DFT results

Within WC, Ag2CuIn (P3m1, no. 156) (at a pressure of 12 GPa) (remark: doubtful) is found to have a DOS within ~0.2 eV of EF of 0.245 states/eV per atom and an average Fermi velocity of 11.24 10⁵ m/s. CaAg2C2O6 (P-3, no. 147) was studied in r2SCAN+rVV10, where its average electron effective mass equals 0.64 mₑ. Within rSCAN, Ga3N2As (R3, no. 146) (at a pressure of 4.5 GPa) (remark: doubtful: the gap is so narrow that the bands may be crossed or inverted) is found to have a theoretical direct gap Eg,dir of 0.097 eV. Within rVV10, SbS (P-3m1, no. 164) (+1% biaxial strain parallel to (0001)) is found to have a total energy per atom referenced to zero strain of 1.435 meV per atom and an avg. in-plane stress (+ = tension) of 0.864 GPa. Sr3Cd2Sn2 (Immm, no. 71) was studied in DFT (PBEsol), where its DOS within ~0.2 eV of EF equals 0.534 states/eV per atom. Within HSE06+D3(BJ), AgSbS16F6 (C2/c, no. 15) (at a pressure of 1.5 GPa) is found to have a theoretical direct gap Eg,dir of 3.571 eV and a harmonic mean of the directional hole effective masses of 2.178 mₑ. Sc5Ni (C2/m) was studied in BLYP (remark: doubtful: it includes the strain energy of another functional's geometry), where its enthalpy of formation equals -0.2 eV atom⁻¹. W2Co3NiSi6 (R3m) was studied in MACE-MPA-0 (machine-learned potential), where its mean atomic volume equals 14 Å3/atom. Pt5Ga3 (Pbam, no. 55) was studied in hybrid DFT (HSE06), where its theoretical bandgap energy equals 0.0 eV. V4WC4N (R-3m, no. 166) (lattice fixed to that of Ti4WC4N) was studied in DFT (PBEsol), where its DOS within ~0.2 eV of EF equals 0.573 states/eV per atom. Within EV93, C10H10Br2N2 (P-1, no. 2) (at a pressure of 1 GPa) is found to have a theoretical direct gap Eg,dir of 1.022 eV. Within rVV10+SOC, Y2LuHf3Ir6 (Immm, no. 71) is found to have a mean atomic volume of 19 Å3/atom. Within SCAN0, SiTe (Cmc21, no. 36) (+1.5% [001] uniaxial strain, lateral dimensions fixed) is found to have a theoretical bandgap energy of 1.7 eV. Measurements on unstrained SiTe (amorphous) find an optical gap of 1.24 eV (mobility edge to mobility edge transition, pump-probe reflectivity). Ni3Au2Ga2 (R-3m, no. 166) was studied in DFT (PBEsol), where its density equals 12.30 g/cm^3, its mean nearest-neighbour (NN) spacing equals 2.460 Å, its cell length a equals 4.080 Å, its lattice constant c equals 19.93 Å and its average distance from the Ni site to the atoms in its nearest-neighbour shell equals 2.606 Å. Ag4Ge (P4/nbm, no. 125) was studied in PBEsol+SOC, where its mean atomic volume equals 18 Å3/atom. Within DFT (r2SCAN), Ru6PtNi2 (P-3m1, no. 164) (at a pressure of 6 GPa) is found to have a mean atomic volume of 13 Å3/atom. Pd2Ni2Al (I4/mmm, no. 139) was studied in PET-OMat-S (machine-learned potential), where its enthalpy of formation equals -0.4 eV atom⁻¹. Within rVV10, MnFe2PdCo2 (P4mm, no. 99) is found to have a DOS within ~0.2 eV of EF of 0.652 states/eV per atom, a near-EF spin polarization of -40.86 %, a largest on-site spin moment of 3.466 μB, a spin-orbit-induced magnetic anisotropy energy (positive for an easy axis) of 0.048 meV per atom, a K_MCA (> 0 for an easy axis) of 0.608 MJ/m³ and a mL (most magnetic element) of 0.021 μB. BaSr2O3 (Immm, no. 71) (atomic ordering with Immm symmetry) was studied in HSE06+BSE, where its n_BSE(589 nm) equals 1.982. Within r2SCAN+rVV10, montroydite (HgO) (Pnma) is found to have an average electron effective mass of 1.11 mₑ. InGaS2Se (Cmc21, no. 36) was studied in TASK, where its theoretical bandgap energy equals 2.6 eV. Sr2YFeO6 (Fm-3m, no. 225) was studied in r2SCAN+SOC, where its largest on-site spin moment equals 2.572 μB and its maximum absolute site-resolved orbital moment m_orb equals 0.002 μB. Ta3NbO10 (Cm, no. 8) (+1.6% biaxial strain parallel to (001)) was studied in DFT (r2SCAN), where its total energy per atom referenced to zero strain equals 10.98 meV per atom and its avg. in-plane stress (+ = tension) equals 7.985 GPa. Within GFN1-xTB (tight binding), HfTi3C2N2 (Pmmm, no. 47) (-0.5% biaxial strain parallel to (001)) is found to have a mean atomic volume of 10 Å3/atom.